First-principles data

Si-terminated TiSi(210) (unit cell with b < c < a) with an adsorbed layer of CN, 0.97 nm² cell / RPBE//rev-vdW-DF2 (remark: not checked against measurements; the surface itself rearranges; at best metastable in rev-vdW-DF2) / average formation energy per adsorbate at a coverage of 11.3 nm⁻², relative to gas-phase CH4, NH3 and H2: 3.55 eV
atomic Si adlayer on Mo(110), 1.12 nm² cell / RPBE//rev-vdW-DF2 / ΔEf per adsorbate at 16.9 nm^-2 vs. SiH4(g) and H2(g), mean: -0.53 eV
BH overlayer on Ru(0001), 1.02 nm² cell / RPBE//rev-vdW-DF2 / ΔEf per adsorbate at 1.0 nm^-2 vs. BH3(g) and H2(g), mean: -1.38 eV / ΔEf per adsorbate at 5.9 nm^-2 vs. BH3(g) and H2(g), mean: -1.73 eV / ΔEf per adsorbate at 11.8 nm^-2 vs. BH3(g) and H2(g), mean: -1.56 eV / ΔEf per adsorbate at 15.7 nm^-2 vs. BH3(g) and H2(g), mean: -1.43 eV / ΔEf per adsorbate at 16.7 nm^-2 vs. BH3(g) and H2(g), mean: -1.40 eV / ΔEf per adsorbate at 17.7 nm^-2 vs. BH3(g) and H2(g), mean: -1.38 eV
an adlayer of EtCp on Co(0001), 1.33 nm² cell / rev-vdW-DF2 (remark: not checked against measurements; at best metastable in rev-vdW-DF2; a forced packing, past saturation) / ΔEf per adsorbate at 4.5 nm^-2 vs. CH4(g) and H2(g), mean: 6.75 eV
layer of surface-bound SiH3 on (131)-oriented C54-TiSi2 with silicon–titanium termination (unit cell with a < b < c), 1.11 nm² cell / r²SCAN+rVV10//rev-vdW-DF2 (remark: not checked against measurements; at best metastable in rev-vdW-DF2) / ΔEf per adsorbate at 7.2 nm^-2 vs. SiH4(g) and H2(g), mean: -0.67 eV
an adlayer of OH on Si-terminated PtSi(011) (axes b < a < c), 1.58 nm² cell / RPBE//rev-vdW-DF2 (remark: not checked against measurements) / ΔEf per adsorbate at 0.6 nm^-2 vs. H2O(g) and H2(g), mean: -1.21 eV / ΔEf per adsorbate at 5.1 nm^-2 vs. H2O(g) and H2(g), mean: -1.28 eV
adsorbed layer of CH on Si-terminated Mo3Si(110), 1.35 nm² cell / RPBE//rev-vdW-DF2 (remark: not checked against measurements) / ΔEf per adsorbate at 0.7 nm^-2 vs. CH4(g) and H2(g), mean: 1.67 eV / ΔEf per adsorbate at 3.0 nm^-2 vs. CH4(g) and H2(g), mean: 1.65 eV / ΔEf per adsorbate at 5.9 nm^-2 vs. CH4(g) and H2(g), mean: 1.75 eV / ΔEf per adsorbate at 8.9 nm^-2 vs. CH4(g) and H2(g), mean: 1.86 eV / ΔEf per adsorbate at 11.8 nm^-2 vs. CH4(g) and H2(g), mean: 1.97 eV
TiN(100) slab with N/Ti termination and an adsorbed layer of N atoms, 1.07 nm² cell / optB88-vdW//rev-vdW-DF2 (remark: not checked against measurements; the surface itself rearranges) / E_f per adsorbate at 3.7 nm⁻² (average, referenced to N2(g)): 0.96 eV / E_f per adsorbate at 5.6 nm⁻² (average, referenced to N2(g)): 1.03 eV / E_f per adsorbate at 7.5 nm⁻² (average, referenced to N2(g)): 1.08 eV / E_f per adsorbate at 9.3 nm⁻² (average, referenced to N2(g)): 1.09 eV / E_f per adsorbate at 11.2 nm⁻² (average, referenced to N2(g)): 1.11 eV
adsorbed layer of SiH3 on Si-terminated TaSi2(10-12), 1.53 nm² cell / RPBE//rev-vdW-DF2 (remark: not checked against measurements) / ΔEf per adsorbate at 0.7 nm^-2 vs. SiH4(g) and H2(g), mean: -0.38 eV / ΔEf per adsorbate at 2.6 nm^-2 vs. SiH4(g) and H2(g), mean: -0.38 eV / ΔEf per adsorbate at 3.9 nm^-2 vs. SiH4(g) and H2(g), mean: -0.33 eV / ΔEf per adsorbate at 5.2 nm^-2 vs. SiH4(g) and H2(g), mean: -0.26 eV
NH2 overlayer on CoSi2(110) with both Co and Si exposed, 1.21 nm² cell / rev-vdW-DF2 (remark: not checked against measurements) / ΔEf per adsorbate at 13.2 nm^-2 vs. NH3(g) and H2(g), mean: -0.28 eV
an adlayer of SiCl on Si-terminated MnP-type RhSi(011) (axes b < a < c), 1.58 nm² cell / rev-vdW-DF2 (remark: not checked against measurements) / average formation energy per adsorbate at a coverage of 12.6 nm⁻², relative to gas-phase SiH4, HCl and H2: -0.86 eV
overlayer of (CH3)3CN on the Si-terminated hexagonal MoSi2(10-11) surface, 1.78 nm² cell / optB88-vdW//rev-vdW-DF2 (remark: not checked against measurements) / average formation energy per adsorbate at a coverage of 0.6 nm⁻², relative to gas-phase CH4, NH3 and H2: 1.56 eV / average formation energy per adsorbate at a coverage of 1.1 nm⁻², relative to gas-phase CH4, NH3 and H2: 1.56 eV / average formation energy per adsorbate at a coverage of 1.7 nm⁻², relative to gas-phase CH4, NH3 and H2: 1.57 eV / average formation energy per adsorbate at a coverage of 2.2 nm⁻², relative to gas-phase CH4, NH3 and H2: 1.58 eV / average formation energy per adsorbate at a coverage of 2.8 nm⁻², relative to gas-phase CH4, NH3 and H2: 1.70 eV / average formation energy per adsorbate at a coverage of 3.4 nm⁻², relative to gas-phase CH4, NH3 and H2: 1.90 eV
γ-TiAl(110) (Al-terminated) with an atomic N adlayer, 1.37 nm² cell / rev-vdW-DF2 (remark: not checked against measurements; the surface itself rearranges; lies above a mixture of thinner and denser layers in rev-vdW-DF2; may be far too high, as forms that rebuild the surface were set aside) / E_f per adsorbate at 11.0 nm⁻² (average, referenced to N2(g)): -1.71 eV / E_f per adsorbate at 11.7 nm⁻² (average, referenced to N2(g)): -1.73 eV / E_f per adsorbate at 13.9 nm⁻² (average, referenced to N2(g)): -1.76 eV
I adatom overlayer on Al/Rh-terminated RhAl(110), 1.01 nm² cell / optB88-vdW//rev-vdW-DF2 (remark: not checked against measurements; at best metastable in rev-vdW-DF2) / E_f per adsorbate at 8.9 nm⁻² (average, referenced to I2(g)): -1.07 eV
atomic F adlayer on Cu(111), 0.9 nm² cell / rev-vdW-DF2 / E_f per adsorbate at 1.1 nm⁻² (average, referenced to F2(g)): -2.89 eV / E_f per adsorbate at 4.4 nm⁻² (average, referenced to F2(g)): -2.87 eV / E_f per adsorbate at 6.7 nm⁻² (average, referenced to F2(g)): -2.83 eV / E_f per adsorbate at 8.9 nm⁻² (average, referenced to F2(g)): -2.78 eV / E_f per adsorbate at 11.1 nm⁻² (average, referenced to F2(g)): -2.67 eV / E_f per adsorbate at 13.3 nm⁻² (average, referenced to F2(g)): -2.51 eV
an adlayer of SiF on Ni-terminated δ-Ni2Si(100) (axes b < a < c), 1.05 nm² cell / optB88-vdW//rev-vdW-DF2 (remark: not checked against measurements) / average formation energy per adsorbate at a coverage of 1.0 nm⁻², relative to gas-phase HF, SiH4 and H2: -1.92 eV / average formation energy per adsorbate at a coverage of 3.8 nm⁻², relative to gas-phase HF, SiH4 and H2: -2.02 eV / average formation energy per adsorbate at a coverage of 5.7 nm⁻², relative to gas-phase HF, SiH4 and H2: -2.05 eV / average formation energy per adsorbate at a coverage of 7.6 nm⁻², relative to gas-phase HF, SiH4 and H2: -2.06 eV / average formation energy per adsorbate at a coverage of 9.6 nm⁻², relative to gas-phase HF, SiH4 and H2: -1.92 eV / average formation energy per adsorbate at a coverage of 11.5 nm⁻², relative to gas-phase HF, SiH4 and H2: -1.71 eV